Q: What does r²SCAN on r²SCAN+rVV10 geometries give for an N atom (in C9H23HfN3; bonded to 2 C and Hf) of the adsorbed product of the step O-Hf(NEtMe)3* + O → O-Hf(NEtMe)2(NMeCHMe)* + OH (earlier: Hf(NEtMe)4 binds at O-H and loses NEtMe as HNEtMe) on hydroxylated monoclinic HfO2(-111), with 2.3 terminal OH and 2.3 bridging OH per nm² (coverage 0.76 per nm²) (remark: the product may have lower forms)?
A: The Q_Bader of N (ground state) is -1.35 e, the final-state Bader charge of N, including the core-hole charge is -1.24 e and the change in adsorbate Bader electron population from the ground state to the core-hole state (overestimates electron transfer) is 0.21.

Task: estimate the HSE06 ΔSCF result for an added O atom (bonded to 3 Hf at 2.08 to 2.27 Å; 2.7 Å into the amorphous HfO2 from the interface) at interstitial O (charge -2; 2.7 Å into the amorphous HfO2 from the interface) in a stack of amorphous HfO2 on amorphous In3GaZn2O8 (remark: atoms' shifts narrowly missed their lab check; one small model of the interface; includes a wider rearrangement of the stack; atoms move off their sites).
Answer: EB − ⟨EB⟩ for O 1s (average taken inside the amorphous HfO2 without the defect) -0.52 eV

Task: estimate the ωB97X-D3(BJ) result for gaseous PdCp2⁺ (doublet, cation of: bis(cyclopentadienyl)palladium) (remark: a structure keeps a stray imaginary mode).
Answer: distance from the Pd centre to the nearest ligand C atom 2.211 angstrom, longest center-to-ligand Pd–C distance 2.290 angstrom and Cp–Pd–Cp bond angle 180 degrees

Task: estimate the rev-vdW-DF2 result for H2O on the (321) surface of molybdenum precovered with 6.3 bromine atoms per nm² (1.11 nm² cell).
Answer: net Bader charge of the adsorbate -0.03 e, work function change upon adsorption, ΔΦ -0.12 eV and ω_max of the adsorbate (harmonic) 3559 cm^-1